First-principles data

- Nb single atom on pristine 1T-phase SnS2 monolayer, free-standing, relaxed adsorption geometry: r2SCAN+rVV10 Bader charge of Nb 1.35 e, shortest Nb-S distance 2.38 Å, shortest Nb-Sn distance 2.67 Å
- one Nb atom on a free-standing octahedral (1T) PtSe2 monolayer missing one Se atom from its upper face, relaxed adsorption geometry, approach from above: r2SCAN+rVV10 Bader charge of Nb 1.37 e, Hirshfeld moment of Nb 0.97 μB, net spin moment 1 μB, shortest Nb-Pt distance 2.46 Å
- one Nb atom on free-standing monolayer 1H-MoSe2 with one Mo vacancy, where it lands: r2SCAN+rVV10 Bader charge of Nb 1.52 e, Hirshfeld moment of Nb 0.08 μB, net spin moment 1 μB, shortest Nb-Se distance 2.56 Å, shortest Nb-Mo distance 3.29 Å
- one Nb atom on free-standing pristine graphene, where it lands: r2SCAN+rVV10 Bader charge of Nb 0.61 e, shortest Nb-C distance 2.37 Å
- intermetallic Al3Sc (space group Pm-3m), vacancy-mediated Nb diffusion, Al-site substitutional–vacancy pair, vacancy also on the Al site: r²SCAN Bader charge of Nb (in the lowest state) -0.40 e, magnetic moment of Nb (in the lowest state) 0.0 μB, relaxation volume (in the lowest state) 6.6 Å³, shortest Nb-Al distance (in the lowest state) 2.82 Å, shortest Nb-Sc distance (in the lowest state) 2.92 Å